Computed values

Formula & Space group & Case & Theory & Remark & Result \\
\hline
the gas-phase dissociative ionization e⁻ + Co(EtCp)(OH) → Co(OH) + EtCp⁺ + 2 e⁻ & - & - & B2GP-PLYP-D3(BJ)//ωB97X-D3(BJ) & not checked against measurements; a ground state's spin is unsure & thermochemical threshold energy at 0 K 11.47 eV \\
the reaction HI* → H* + I* on Ru(0001) precovered with 1.3 hfac per nm² & - & 1.59 nm² cell, hfac: hexafluoroacetylacetonate & harmonic transition-state theory on optB88-vdW//rev-vdW-DF2 & the same calculation in rev-vdW-DF2 missed its lab check on clean surfaces' barriers; any barrier to entering the layer is left out; the saddle is mainly another motion than the bond's breaking & log10 of the reaction probability per collision from the gas (300 °C, if the layer doesn't block it) 0.0 \\
bare Co(0001) slab & - & surface Co atom (bonded to 9 Co, and to Cl and Ge of the adsorbate; 0.1 Å above the adsorbate-free surface's top heavy atom; one of 2 alike) beside reacted GeCl4 (split into Ge (on Co) and 4 × Cl (on Co)), θ = 1.19 nm⁻² & PBEsol ΔSCF on r2SCAN+rVV10 geometries & its lab check passed, but had no case like this; other products may be lower; about the mean of a spin-split line & core-level Co 2p3/2 binding-energy shift (relative to the substrate's own line) -0.20 eV \\
interstitial H near the interface of amorphous La2O3 on amorphous SiO2 & - & 4.0 Å into the amorphous La2O3 from interface 1, bonded to 1 O at charge +2, bonded to 2 La at charge -1 & HISS & one site in one model; shallow levels aren't counted; its depth differs with its charge & stable charge with the Fermi level at the VBM of amorphous La2O3 2 e; stable charge with the Fermi level at the CBM of amorphous La2O3 -1 e \\
zb-GaN:Cr with Cr on 4.17% of cation sites & - & unstressed, disorder represented by a single Ga$_{46}$Cr$_{2}$N$_{48}$ quasirandom cell & r²SCAN & not checked against measurements & lattice constant a 4.502 Å \\
alpha-Al$_{2}$O$_{3}$ & R$\bar{3}$c, #167 & Cu interstitial, overall spin moment 1 μB when the defect charge is 0, 0 μB when it is -1, metastable arrangement when it is -1 & DD-r2SCAN & one charge is never the lowest (negative U); such values missed their lab check & vertical photoionization energy (electron release from charge -1) 3.23 eV; vertical emission energy if radiative (hole capture at charge -1) 6.92 eV \\
H/Ge(100)-(2×1) with H-Ge-Ge-H dimers & - & etch step (*Ge)2GeI2 + HI(g) → (*Ge)GeI3 + *GeH (HI breaking the Ge-Ge back bond; once the site has reacted with 1 HI), in-plane cell area of 1.28 nm² & HSE06-D3(BJ)//r2SCAN+rVV10 with a ωB97M-V cluster correction & r2SCAN+rVV10 missed its lab check on barriers; a lower path may exist & activation barrier (from the adsorbed state) 1.47 eV; transition-state energy (relative to the separated reactants) 1.15 eV; reverse barrier 1.58 eV; overall barrier (largest rise from any state to a later one) 1.47 eV \\
wurtzite-type ZnO with beryllium substituted on 8.33% of the cation sites & - & (0001) film with ε$_{xx}$ = ε$_{yy}$ = -3% in the film plane, one Zn$_{44}$Be$_{4}$O$_{48}$ SQS supercell, all dipoles reversed together via the layered hexagonal structure & LDA & not checked against measurements & switching barrier 370.8 meV per formula unit; energy of the reversed state relative to the start, with the dopants left in place 0.1 meV per formula unit; spontaneous polarization (half the charge switched along c) 104.5 μC/cm² \\
gaseous SbOBr2 & - & name: dibromooxoantimony & binary-encounter-Bethe (BEB) theory on G0W0 levels//ωB97X-D3(BJ) & not checked against measurements & electron-impact ionization rate coefficient (Maxwellian electrons, kT = 2 eV) 4e-16 m³/s; electron-impact ionization rate coefficient (Maxwellian electrons, kT = 3 eV) 3.4e-15 m³/s; electron-impact ionization rate coefficient (Maxwellian electrons, kT = 5 eV) 2.2e-14 m³/s; electron-impact ionization rate coefficient (Maxwellian electrons, kT = 10 eV) 1.1e-13 m³/s \\
cubic SrTiO$_{3}$ (Pm-3m) with a 12.5% Ge fraction on the Ti sublattice (2.1×10²¹ cm⁻³) & - & periodically repeated neutral dopants, lattice constants fixed at the undoped r2SCAN values, no SOC & LAK on r2SCAN geometries & not checked against measurements & dopant scattering potential for electrons (rms matrix element times cell volume, between states 0.80 Å⁻¹ apart and 0.09 eV from the band edge) 81 eV Å³ \\
ligand-exchange pathway from RuH$_{2}$(O)F$_{2}$ + AlH$_{3}$ to RuH$_{3}$(O)F + AlH$_{2}$F in the gas phase & - & - & ωB97X-D3(BJ) & a species has a lower, rearranged form & Ru-H distance (new bond in the first product) 1.57 Å; Ru-H Mayer bond order (new bond in the first product) 0.89; Hirshfeld charge on the Ru in the first product 0.62 e \\
aqueous cleavage of the Si-B bond of Si(OH)3-BH3⁻ (a cluster model of boron-doped silicon) by F⁻ & - & dissociative mechanism, 3 additional explicit waters, etchant concentration 1 mol/L & DLPNO-CCSD(T)/CBS//B3LYP-D4 plus ωB97M-V/SMD solvation & this method missed its lab check; continuum solvation is poor at so high a charge & Gibbs energy of the reactant complex relative to the separated reactants (25 °C) 36.2 kJ/mol; Gibbs energy of the first transition state relative to the separated reactants (H transfer, 25 °C) 157.3 kJ/mol; Gibbs energy of the first intermediate relative to the separated reactants (with the bond whole, 25 °C) 55.1 kJ/mol; Gibbs energy of the second transition state relative to the separated reactants (3 H transfers, 25 °C) 95.2 kJ/mol; Gibbs energy of the second intermediate relative to the separated reactants (with the bond broken and nothing in its place, 25 °C) 55.8 kJ/mol; Gibbs energy of the third transition state relative to the separated reactants (Si-F forms, 25 °C) 84.3 kJ/mol \\
Mo$_{3}$Si (molybdenum silicide) & Pm$\bar{3}$n, #223 & Ti in solid solution, Δμ$_{i}$ ≤ 0 and vacancy E$_{f}$ ≥ 0 as the only bounds on the rich limits, no limits from other compounds & r²SCAN & not checked against measurements & equilibrium activation energy of diffusion as an interstitial, from its most stable site (Mo-rich) 8.58 eV; equilibrium activation energy of diffusion as an interstitial, from its most stable site (Si-rich) 9.02 eV \\
NH$_{2}$/NH-terminated β-Si$_{3}$N$_{4}$(0001) (6.0 NH$_{2}$ nm⁻², 6.0 NH nm⁻²) & - & band of the rock of CH3 bonded to C (the lower in wavenumber of 2 such; 2 modes per cell) at the reacting site after the step N-H* + Hf(MeCp)2Me(OMe) → N-Hf(MeCp)2(OMe)* + CH4, simulation cell of 1.5 nm² & PBEsol & not checked against measurements; the product may have lower forms; rough, from few k-points & infrared intensity (per cell, summed over both in-plane directions) 4.4 km/mol \\
SiH$_{3}$* on CsCl-structured RuSi(110), Ru/Si-terminated, precovered with 8.2 Si nm⁻² & - & A = 0.97 nm² & rev-vdW-DF2 & a pose with a barely broken bond is lower; an adsorbed state may be short-lived & shortest bond from adsorbate Si to surface Si 2.35 Å; longest Si-H bond length within the adsorbate 1.50 Å \\
Si vacancy with added 2 H near the interface of nitrided SiO2 on 4H-SiC(11-20) & - & 2.2 Å from interface 1, 4H-SiC side & HSE06 & one site in one model & net spin moment (charge state -1) 1 μB; largest Hirshfeld spin of one atom, on C (charge state -1) 0.57 μB \\
adsorbate-free m-ZrO$_{2}$($\bar{1}$11) & - & reaction Zr(CH3COO)2* + CH3COOH(g) → Zr(CH3COO)3* + H* (on O) at a top Zr atom (originally bonded to 6 O), cell area 1.33 nm² & rev-vdW-DF2//r2SCAN+rVV10 & not checked against measurements; a state may be metastable & reaction energy of the ligand's uptake -1.70 eV \\
gadolinium-doped HfO$_{2}$, antipolar orthorhombic phase (Pbca), 6.25% of cation sites doped, 1.56% of oxygen sites vacant as compensation & - & epitaxially strained to the (001) plane of the polar phase at +3% biaxial strain, in its own lowest-energy orientation, single Hf$_{30}$Gd$_{2}$O$_{63}$ SQS & r2SCAN+rVV10 & - & mean Bader charge of Gd 2.22 e; mean Bader charge of Hf 2.73 e; mean Bader charge of O -1.37 e \\
SiH$_{2}$I adsorbed on Si-terminated PtSi(011) (axes b < a < c) with 5.1 F per nm² adsorbed beforehand & - & A = 1.58 nm² & rev-vdW-DF2 & this method missed its lab check on clean surfaces & formation energy (against SiH4(g), HI(g) and H2(g)) -1.18 eV; change in adsorption energy from the clean surface (positive if weaker) 0.61 eV \\
wurtzite CdS (P63mc) with In on 1.39% of the Cd sites (2.8×10²⁰ cm⁻³) & - & periodic array of neutral dopants, at the undoped r2SCAN+rVV10 lattice, no spin-orbit coupling & LAK on r2SCAN geometries & the same calculation in HSE06 missed its lab check & Fermi level above the valence band edge 2.577 eV; rise of the absorption edge 0.664 eV; optical effective mass of the electrons 0.325 m_e; unscreened plasma energy 1.08 eV \\
gaseous GeHMe3 & - & name: trimethylgermane & binary-encounter-Bethe (BEB) theory on G0W0 levels//ωB97X-D3(BJ) & this method missed its lab check & peak total electron-impact ionization cross section 13.8 Å² \\
W at the Σ = 17 (410)[001] symmetric tilt boundary in face-centered cubic Cu & - & solute concentration per unit boundary area: 1.26 nm⁻² & PBEsol & the same calculation in r2SCAN missed its lab check & segregation energy from its most stable site in bulk Cu (negative if bound) (most stable site) -0.69 eV \\
amorphous InGaZnO$_{4}$ with a surface OH density of 6.9 nm⁻² & - & band of the Si-H stretch of SiH2 bonded to N and O (the lower in wavenumber of 2 such; one mode per cell) at the reacting site before the step O-H* + O-SiH2(NEt2)* → (O)2SiH2* + HNEt2 (earlier: SiH2(NEt2)2 binds at O-H and loses NEt2 as HNEt2), simulation cell of 1.2 nm² & rev-vdW-DF2 & not checked against measurements; one small patch, and a learned potential made the glass & infrared intensity (per cell, field normal to the surface) 40 km/mol \\
proton dissociation step [Pt(C$_{3}$H$_{4}$N$_{2}$)(H$_{2}$O)$_{3}$]^2+ <=> [Pt(C$_{3}$H$_{4}$N$_{2}$)(OH)(H$_{2}$O)$_{2}$]^+ + H^+ in water & - & ligand, in any protonation state: pyrazole & PBE0-D3(BJ)/SMD//B3LYP-D4 with 12 explicit outer waters & the same calculation in ωB97M-V/SMD missed its lab check; the method's mean absolute error on like measurements is 2.2 log units & pKa at 25 °C 4.3 \\